First-principles data

Crystal; System; Functional; Remark; O 1s core-level shift relative to the same site in the perfect crystal [eV]; ΔE_B(O 1s) relative to the perfect-crystal O site average [eV]
baddeleyite-type HfO₂; S–H defect pair (S_O–Hᵢ), charge +3, on the O site with 3 Hf at 2.04 to 2.14 Å, atom: O with 1 H at 0.98 Å, 3 Hf at 2.23 to 2.29 Å, 1 O at 2.55 Å and 1 S at 2.61 Å, 1.0 Å from the defect; HSE06 ΔSCF on r2SCAN geometries; such values missed their lab check; 2.56; 2.30